Calculated properties

Q: What does PBEsol give for Ga₂Co₂Ir₂FeHf (P4̄m2, no. 115)?
A: The mean atomic volume is 13.3 Å³/atom.